r2SCAN+rVV10 run on MoTe5O18 (space group P-3) finished: theoretical energy band gap = 2.17 eV
r2SCAN+rVV10 run on Lu2Y5Ni2 (space group C2/c) (remark: the magnetic order is undecided) finished: net magnetic moment μ = 0.17 μ_B/atom
r2SCAN run on Sr(NO3)2 (space group Pa-3) finished: density = 3.00 g/cm^3, formation energy ΔEcp relative to the most competing phases = -355 meV atom⁻¹, cohesive energy = 4.33 eV per atom [experiment: density = 3 g/cm³ (290 K)]
r2SCAN run on TiVCo2SnBi (space group P-4m2), (112) surface, no spin finished: work function Φ = 4.32 eV